First-principles data

tantalum disilicide (TaSi₂) (space group P6₂22), interstitial B diffusion, at the highest saddle for diffusion in three dimensions, B next to 1 Si and 1 Ta | r²SCAN (remark: rough, from a coarse k-mesh) | relaxation volume: 10.5 Å^3
titanium monocarbide (TiC) (space group Fm3̄m), bound Cl–vacancy pair, with the vacancy on the Ti site,, Cl next to 5 Ti and 6 C, host C displaced off the lattice sites | r²SCAN (remark: rough, from a coarse k-mesh) | relaxation volume: 6.7 Å^3
iridium dioxide (IrO₂) (space group P4₂/mnm), interstitial B diffusion, at the highest saddle for diffusion in three dimensions, B next to 2 O, host Ir displaced off the lattice sites | r²SCAN (remark: rough, from a coarse k-mesh) | relaxation volume: 9.5 Å^3
zinc-blende SiGe, vanadium interstitial, an ordered alloy, in the lowest form on its migration path | r²SCAN (remark: not checked against measurements) | V_rel (q = 0): 3.9 Å^3
zinc-blende aluminum arsenide (space group F4̄3m), substitutional Te impurity at the As site, in its lowest form at each charge | r²SCAN (remark: not checked against measurements) | relaxation volume ΔV_rel of the +1 charge state, Fermi energy at the valence band edge: 11.6 Å^3 | relaxation volume in charge state +1 with the Fermi level at the conduction band minimum: 8.5 Å^3 | dE_f/dε_∥ ((001) biaxial strain, tension positive, charge state +1, EF = E_VBM): -58 meV/% | strain derivative of the defect formation energy under uniaxial tension along [110], charge state +1, Fermi level at the VBM: -28 meV/%
θ-aluminum oxide (space group C2/m), Si interstitial, in the lowest form on its migration path | GGA-PBEsol (remark: not checked against measurements) | V_rel (q = 0): 19.2 Å^3
monoclinic hafnia, substitutional Sn impurity at the Hf site adjacent to the Cu interstitial, in its lowest form at each charge | HSE (remark: not checked against measurements) | relaxation volume ΔV_rel of the +1 charge state, Fermi energy at the valence band edge: 7.2 Å^3 | relaxation volume in charge state +1 with the Fermi level at the conduction band minimum: 7.2 Å^3 | dE_f/dε_∥ ((001) biaxial strain, tension positive, charge state +1, EF = E_VBM): -53 meV/% | strain derivative of the defect formation energy under uniaxial tension along [100], charge state +1, Fermi level at the VBM: -11 meV/%
4H-silicon carbide (space group P6₃mc), substitutional S impurity at the C site adjacent to a missing Si atom, in its lowest form at each charge | DD-r2SCAN (remark: the spin is unsure; not checked against measurements) | relaxation volume ΔV_rel of the +1 charge state, Fermi energy at the valence band edge: 8.3 Å^3 | relaxation volume in charge state +1 with the Fermi level at the conduction band minimum: 8.8 Å^3 | dE_f/dε_∥ ((001) biaxial strain, tension positive, charge state +1, EF = E_VBM): -234 meV/% | minimum ∂E_form/∂ε over orientations, uniaxial tension along [100] with lateral relaxation, charge state +1, Fermi level at Ev: -120 meV/% | maximum strain derivative of the defect formation energy over orientations, uniaxial tension along [100], charge state +1, Fermi level at the VBM: -80 meV/%
wurtzite beryllia (space group P6₃mc), substitutional B impurity at the Be site adjacent to the H interstitial, in its lowest form at each charge | DD-r2SCAN (remark: the pair may not be bound; not checked against measurements) | relaxation volume ΔV_rel of the +2 charge state, Fermi energy at the valence band edge: 3.2 Å^3 | relaxation volume in charge state +2 with the Fermi level at the conduction band minimum: 19.5 Å^3 | dE_f/dε_∥ ((001) biaxial strain, tension positive, charge state +2, EF = E_VBM): 56 meV/% | minimum ∂E_form/∂ε over orientations, uniaxial tension along [100] with lateral relaxation, charge state +2, Fermi level at Ev: 19 meV/% | maximum strain derivative of the defect formation energy over orientations, uniaxial tension along [100], charge state +2, Fermi level at the VBM: 26 meV/%
zirconium orthosilicate (ZrSiO₄) (space group I4₁/amd), substitutional La impurity at the Zr site adjacent to a substitutional Y impurity at the Zr site, in its lowest form at each charge | DD-r2SCAN (remark: not checked against measurements) | V_rel (q = 0): 26.8 Å^3
diamond (carbon), Bi–vacancy pair, in the lowest form on its migration path | GGA-PBEsol (remark: depends on the cell's size; the same calculation in r2SCAN missed its lab check) | relaxation volume ΔV_rel of the -1 charge state, Fermi energy at the valence band edge: 13.7 Å^3 | relaxation volume in charge state -1 with the Fermi level at the conduction band minimum: 12.9 Å^3
cubic scandia, substitutional N impurity at the O site adjacent to a missing Sc atom, in its lowest form at each charge | HSE (remark: not checked against measurements) | relaxation volume ΔV_rel of the +2 charge state, Fermi energy at the valence band edge: 4.6 Å^3 | relaxation volume in charge state +2 with the Fermi level at the conduction band minimum: 7.2 Å^3 | minimum dE_f/dε over defect orientations for biaxial tensile strain in the (001) plane, q = +2, EF at the VBM: -71 meV/% | biaxial strain coefficient of the defect formation energy ((001) plane, tensile positive), highest value over all orientations, charge state +2, Fermi energy at the valence-band edge: -45 meV/% | minimum ∂E_form/∂ε over orientations, uniaxial tension along [110] with lateral relaxation, charge state +2, Fermi level at Ev: -50 meV/% | maximum strain derivative of the defect formation energy over orientations, uniaxial tension along [110], charge state +2, Fermi level at the VBM: 16 meV/%
zircon-type hafnium orthosilicate, substitutional B impurity at the Si site adjacent to a Si-on-Hf antisite, in its lowest form at each charge | HSE (remark: not checked against measurements) | relaxation volume ΔV_rel of the -2 charge state, Fermi energy at the valence band edge: -2.3 Å^3 | relaxation volume in charge state -2 with the Fermi level at the conduction band minimum: -10.2 Å^3
wurtzite aluminum nitride, substitutional Sc impurity at the Al site adjacent to a substitutional Si impurity at the Al site, in its lowest form at each charge | HSE (remark: not checked against measurements) | V_rel (q = 0): 5.6 Å^3 | biaxial strain coefficient of the formation energy, (001) plane, tensile strain positive, charge state q = 0: -133 meV/% | lowest slope of formation energy vs. tensile strain among defect orientations, uniaxial stress along [100], charge 0: -54 meV/% | strain derivative of the defect formation energy for uniaxial stress along [100] (tensile strain positive), charge state 0, maximum over defect orientations: -34 meV/%
β-silicon nitride (space group P6₃/m), substitutional Hf impurity at the Si site adjacent to a Si-on-N antisite, in its lowest form at each charge | HSE (remark: not checked against measurements) | relaxation volume ΔV_rel of the -2 charge state, Fermi energy at the valence band edge: 14.4 Å^3 | relaxation volume in charge state -2 with the Fermi level at the conduction band minimum: 10.0 Å^3
quartz-type germania, S interstitial, in the lowest form on its migration path | GGA-PBEsol (remark: a rival form or path lies close; not checked against measurements) | relaxation volume ΔV_rel of the +2 charge state, Fermi energy at the valence band edge: 17.7 Å^3 | relaxation volume in charge state +2 with the Fermi level at the conduction band minimum: 27.7 Å^3